DFT results

reaction cod* + O* → cyclo[CCH2CH2CHCHCH2CH2CH]* + OH* on Ir(211), cod: 1,5-cyclooctadiene; harmonic transition-state theory on optB88-vdW//rev-vdW-DF2 (remark: the same calculation in rev-vdW-DF2 missed its lab check on barriers); common logarithm of the rate constant of the forward reaction in s⁻¹ per site, at 200 °C and unit coverages: -2.7; common logarithm of the rate constant of the forward reaction in s⁻¹ per site, at 300 °C and unit coverages: 0.1; common logarithm of the rate constant of the forward reaction in s⁻¹ per site, at 400 °C and unit coverages: 2.1; log10 kb (s⁻¹ per site, unit coverages) at 300 °C: -0.3
H₂O adsorbed on the clean Au(111) surface, 0.86 intact molecules per nm²; r2SCAN+rVV10 (remark: the real surface's reconstruction is left out); net QTAIM charge of the adsorbate: 0.04 e; Δφ upon adsorption: -0.24 eV